Simulation summary

Within DFT (r2SCAN), the Ti_Cu-H_i pair in Cu (copper) (Fm-3m, cubic) (supercell of 108 sites, pair distance 1.96 Å, 4 shared host neighbours, H with 5 neighbouring Cu) is found to have a shortest H-Cu distance of 1.76 Å.